Computed values

## orthorhombic perovskite ScAlO₃, Ba_Sc, site fraction 1/8
HSE06 hybrid DFT results
remark: doubtful: two programs disagree under PBEsol
substitution energy: 7.52 eV

## cubic WCr₄Al (F-43m), Mn_Cr, site fraction 1/16
HSE06 hybrid DFT results
remark: doubtful: it includes the strain energy of another functional's geometry
substitution energy: 0.79 eV

## orthorhombic Sr₂MgPd₃Ge₄ (C222), La_Sr, site fraction 1/6
PET-MAD-S 1.6 (machine-learned potential) results
substitution energy: -0.95 eV

## trigonal Sn₂Si₉C (P3m1), Co_Si (site 6 of 9), site fraction 1/27
r2SCAN meta-GGA results
substitution energy: 1.66 eV